[HSE06] near-interface H interstitial in the m-HfO2(001)/a-SiO2 stack, depth of 0.2 Å in amorphous SiO2 from interface 2, 1 O neighbor(s) in charge state +2, 1 Hf and 1 Si neighbor(s) in charge state -1 (remark: one site in one model; one charge is only metastable; this method missed its lab check; includes rebonding): VBM-referenced vertical level of monoclinic HfO2, charge +2 to +1 = 3.17 eV, Franck-Condon relaxation energy in charge state +1 after the vertical transition from +2 = 3.50 eV, configuration coordinate displacement ΔQ for the +2/+1 transition = 11.4 amu^½ Å